DFT results

compound; system; theory; remark; result
bare amorphous HfO2; "etch step *HfCl + *O + HCl(g) → *HfCl-Cl + *O-H (HCl splitting its H-Cl bond; once the site has reacted with 1 HCl), 1.19 nm² cell"; r2SCAN+rVV10; one patch of a glass that a learned potential made; zero-point energy contribution to the adsorption energy prior to reaction 0.05 eV
H-terminated Si(001)-(2×1) under −1.5% biaxial strain; "reaction BH3(g) + H* → BH2* + H2(g) (exchange with a surface group; the two bonds swap partners) at a surface Si atom, cell cross-section 2.29 nm² parallel to the surface"; r2SCAN+rVV10; -; "ZPE contribution to the adsorption energy of the precursor state before reaction 0.13 eV; ΔZPE of reaction (separated reactants → separated products) -0.09 eV"
low-cristobalite SiO2(101) with 4.9 single silanol groups per square nanometre; reaction O-H* + Sn(tBu)(NMe2)3 → O-Sn(tBu)(NMe2)2* + HNMe2 (first ligand exchange), cell cross-section 1.63 nm² parallel to the surface; r2SCAN+rVV10; -; "ZPE contribution to the adsorption energy of the precursor state before reaction 0.02 eV; ΔZPE of reaction (separated reactants → separated products) 0.01 eV"